amorphous InGaZnO4 cooled from the melt at 3 K/ps, O atom (of a hydroxyl; neighbours Ga at 1.94 Å (which has 4 O), Zn at 2.08 Å (4 O), In at 2.46 Å (5 O); H at 0.979 Å; 0.98 Å from the defect) at interstitial H (charge -1; as a hydroxyl; nearest metals Ga at 2.4 Å, In at 2.4 Å, Zn at 2.4 Å, In at 2.7 Å and Ga at 3.4 Å) / LAK ΔSCF on r2SCAN geometries (remark: a learned potential made the glass; metals trap two of the electrons, and in HSE06 such forms are almost never as stable as charge +1; includes a lasting rearrangement of the glass; without the cell's charged background, about 0.2 eV higher per unit of positive charge) / E_B(O 1s) − ⟨E_B(O 1s, defect-free film)⟩: 2.28 eV